Formula & Symmetry & Theory & Energy of formation [eV/atom] \\
\hline
In$_4$AlAs$_4$Sb & R3m & PBEsol & -0.18 \\
In$_4$AsBi$_3$ & R3m & LDA & 0.00 \\
Ca$_4$LaY$_3$Zn$_4$ & Cm & SevenNet-0 (machine-learned potential) & -0.19 \\
Zn$_2$Mn$_2$S$_3$Te & Pm & PBEsol & -0.40 \\
ZrMoS3Te & P3m1 & r2SCAN+rVV10 & -0.97 \\
Si$_2$C$_3$ & I$\bar{4}$m2 & MACE-MPA-0 (machine-learned potential) & 0.08 \\
tetragonal TiCs2I2Br4 & I4/mmm, #139 & r2SCAN & -1.75 \\
Ca$_3$AgGa$_2$ & P4/mmm & HSE06 & -0.37 \\
Li$_2$HgSiTe$_4$ & I$\bar{4}$2m & PET-OMat-S (machine-learned potential) & -0.46 \\
In$_5$GaAs$_2$Sb$_4$ & Cm & PET-MAD-S 1.6 (machine-learned potential) & -0.27 \\
Ba$_3$Zn$_2$P$_4$ & C2/m & GAM & -0.50 \\
La$_3$As$_2$P & P$\bar{3}$m1 & r2SCAN & -1.84 \\
LuNi4Au & F-43m & r2SCAN & -0.38 \\
CrMoPt$_8$ & P4/m & PBEsol & -0.21 \\
La$_4$ZrPb$_3$O$_4$ & I4mm & GAM & -1.69 \\
LaAgSn & P6$_3$mc & PET-MAD-S 1.6 (machine-learned potential) & -0.71 \\